First-principles data

Al on Y's site in cubic Y2O3 (space group Ia-3) (charge +1, spin 1/2, on the Y site with 6 O at a mean 2.28 Å, about C1 symmetry) was studied in PBEsol on HSE06 geometries, where its summed spin population Σρ(Al) equals 0.00 electrons, its summed spin population Σρ(O) equals 1.03 electrons and its summed spin population Σρ(Y) equals -0.02 electrons.

Within DD-r²SCAN, the point defect Ru_{Ti} in antiferrodistortive SrTiO3 (total magnetic moment 2 μB for q = 0 and 1 μB for q = -1) (remark: depends on the cell's size; may include a distortion of the host itself; such values missed their lab check) is found to have a reorganization energy in charge state 0, from the optimized geometry of charge state -1 of 0.82 eV, a Huang–Rhys factor for lattice relaxation after the charge-state change -1 → 0, evaluated in charge state 0 of 15, an effective phonon energy at charge 0, 0/-1 configuration coordinate of 43 meV, a reorganization energy in charge state -1, from the optimized geometry of charge state 0 of 0.82 eV, a Huang–Rhys factor for lattice relaxation after the charge-state change 0 → -1, evaluated in charge state -1 of 15 and an effective phonon energy at charge -1, 0/-1 configuration coordinate of 44 meV.